Calculated properties

In7Pb2 (P-31m); PET-OMat-S (machine-learned potential); lowest optical-branch frequency at the BZ center (negative for an imaginary mode) 14.93 1/cm
HfTi2N2 (Immm), at 2.5 GPa; DFT (r2SCAN) (remark: without LO-TO splitting); highest-frequency Γ mode without LO–TO splitting 615 1/cm
α-Ta2C (P-3m1); hybrid DFT (HSE06); calculated bandgap 0.00 eV [measured: band gap 0 eV (a metal, no gap)]
In4O5Te (C2/m); r2SCAN+rVV10; formation energy per atom -1.22 eV/atom
OV2 (P-3m1); MS2; atomic volume 10.4 Å³ per atom
AgAsCl6Na (C2); optB88-vdW (remark: doubtful: the average over energy may be far from the value at the Fermi level itself, and can even change the other way); average DOS within approximately ±0.2 eV of the Fermi level 0.554 states/eV per atom
ordered Zn0.5Cd0.5AlI4 (P1); TASK; calculated direct band gap 3.791 eV
CuZn2Ga (P63/mmc); DFT (r2SCAN); average DOS within approximately ±0.2 eV of the Fermi level 0.268 states/eV per atom
N6NbTa5 (Imm2); DFT (r2SCAN); average DOS within approximately ±0.4 eV of the Fermi level 0.112 states/eV per atom
Br5ClCs2Zr (Cm); DFT (r2SCAN); atomic volume 35.7 Å³ per atom
ordered Sc0.5In0.25Al0.25N (R-3m), +0.75% equibiaxial strain in (0001); DFT-PBEsol; energy relative to the unstrained structure 1.721 meV atom⁻¹; mean biaxial stress (tension positive) 3.581 GPa
FO2Sb (Cc); DFT (LDA); atomic volume 12.1 Å³ per atom